orthorhombic Na₂CdCl₄ (Pbam, #55) was studied in r2SCAN meta-GGA, where its highest polar LO phonon frequency equals 257 cm^-1.

Within r2SCAN meta-GGA, trigonal lithium hexathiohypodiphosphate (P3̄m1, #164) is found to have a highest polar LO phonon frequency of 609 cm^-1.

CaMg2Al2N4 (Cm) was studied in r2SCAN meta-GGA, where its highest polar LO phonon frequency equals 836 cm^-1.

monoclinic CaCuP₂O₇ (P2₁/c, #14) was studied in r2SCAN and HSE06, where its highest polar LO phonon frequency equals 1217 cm^-1.

(O2)SnF5 (C2) was studied in r2SCAN+rVV10 and HSE06, where its highest polar LO phonon frequency equals 1804 cm^-1.

Within r2SCAN meta-GGA, rhombohedral CaLa₂SnO₆ (R3̄, #148) is found to have a highest polar LO phonon frequency of 647 cm^-1.

Within r2SCAN meta-GGA, monoclinic CaGe(PO₄)₂ (C2/c, #15) is found to have a highest polar LO phonon frequency of 1238 cm^-1.

Within r2SCAN and r2SCAN+rVV10, monoclinic zirconium trisulphide (P2₁/m, #11) is found to have a highest polar LO phonon frequency of 537 cm^-1.

Ga2TiO5 (Cmcm) was studied in r2SCAN meta-GGA, where its highest polar LO phonon frequency equals 867 cm^-1.

Within r2SCAN meta-GGA, zinc-blende boron monoarsenide is found to have a highest polar LO phonon frequency of 700 cm^-1. As measured, it has a zone-centre LO phonon of 714 cm⁻¹ (zinc blende, Raman scattering).

monoclinic Ca₃Ga₂N₄ (C2/c, #15) was studied in r2SCAN meta-GGA, where its highest polar LO phonon frequency equals 707 cm^-1.

Na5NbO5 (C2/c) was studied in r2SCAN meta-GGA, where its highest polar LO phonon frequency equals 751 cm^-1.